When Ba2CuB6O12 [R-3] is calculated with PBE, the net spin moment is 0.0 Bohr magnetons per atom.

When VMn3O8 [Pmmm] ((010) biaxial strain, ε = +0.5%) is calculated with LDA, the net spin moment is 0.3 Bohr magnetons per atom.

When MnCuCd2 [P4/mmm] ((001) biaxial strain, ε = +2.4%) is calculated with PBE, the net spin moment is 0.9 Bohr magnetons per atom.

We ran PBE+U on La2VO5 [I4/m] and found that its net spin moment is 0.0 Bohr magnetons per atom.

When Mn3SnN [R-3m] ((0001) biaxial strain, ε = +0.8%) is calculated with optB88-vdW, the net spin moment is 0.0 Bohr magnetons per atom. Experiment gives unstrained Mn3SnN (perovskite, Pm-3m) a saturation moment per atom of 0.396 μB (ferromagnetic, per Mn atom).

We ran PBE on Pt4Co2Ge3 [Amm2] (-1% biaxial strain in the (001) plane) and found that its net spin moment is 0.2 Bohr magnetons per atom.

When CoPt2Ni [Cmmm] is calculated with revPBE, the net spin moment is 0.9 Bohr magnetons per atom.

We ran PBEsol on TiS [F-43m] and found that its net spin moment is 0.3 Bohr magnetons per atom.

When CrNi3 [R-3m] is calculated with LDA (VWN), the net spin moment is 0.0 Bohr magnetons per atom.

We ran PBEsol on DyTaO4 [P2/c] ((010) biaxial strain, ε = +2%) and found that its net spin moment is 0.8 Bohr magnetons per atom.

When Ca3Ce3Sn2 [Pmmm] is calculated with revPBE, the net spin moment is 0.5 Bohr magnetons per atom.

We ran PBEsol on TaCrN2 [P3m1] ((0001)-layered antiferromagnetic order) and found that its net spin moment is 0.0 Bohr magnetons per atom.